Simulation summary

formula; symmetry; theory; remark; result
ZnPbMg2Se4; Pm; r2SCAN; -; "strong-absorption edge at α = 10 × 10⁴ cm⁻¹ 2.527 eV; optical reflectance for 589 nm light 25.80 %; RI at 589 nm 3.062; extinction coefficient κ (λ = 589 nm) 0.084; RI at 193 nm 1.922; extinction coefficient κ (λ = 193 nm) 1.703"
Co5Ru; P-62m; LDA; doubtful: it includes the strain energy of another functional's geometry; ΔEf 0.13 eV atom⁻¹
ScTi2N; R-3m; PBEsol; -; calculated Eg 0.00 eV
UAs; P63/mmc; r2SCAN; doubtful; "shear modulus (VRH average) 15.98 GPa; Hill Young's modulus EH 43.94 GPa; Hill-averaged Poisson ratio 0.375"